- cubic (3C) C drift region of thickness 20 µm and dopant density 2 × 10^15 cm^-3: VASP (PBE) (remark: an upper limit) log10 of the tunnelling current at breakdown -20 A/cm²
- Ba3MgS3Cl2 (P63/mcm): r²SCAN net moment 0.00 μB/atom
- SmCoSi2 (Cmcm): r²SCAN energy of formation -0.74 eV/atom
- Be2SiS4 (I-4): r²SCAN net moment 0.00 μB/atom
- orthorhombic BiSbSe3: r2SCAN+rVV10 energy of formation -0.36 eV/atom
- Zn4P6N12S (I-43m): HSE06 calculated band gap 5.83 eV
- GaSb grown in a hydrogen ambient (10^−1 bar, 600 °C, anion share 0.5) with Mg at a doping level of 10^19 cm⁻³ and given a post-growth anneal at 450 °C: our DFT code (r2SCAN) log10 of the holes per cm³ 19.04, log10 of the solubility per cm³ 19.83, supersaturation -0.266 eV
- ReIrSi3 (P-4c2): r²SCAN density 10.68 g/cm³, cohesive energy 6.18 eV/atom
- BaBe2Ge2 (I4/mmm), (114) surface plane: PBE surface energy 0.66 J/m2
- CaSnS3 (C2/c): r2SCAN+rVV10 volume 25.5 Å³/atom
- Ba2Pt (Cmcm), (001) surface: PBE (remark: perhaps lowered by a distortion) surface energy 0.36 J/m2
- InAs on +0.5%-strained Ga2AsSb (cation first): HSE06 with PBE spin-orbit shift and PBE potential alignment (remark: positive if it keeps its carrier in the second material) valence band offset 0.289 eV, conduction band offset -0.383 eV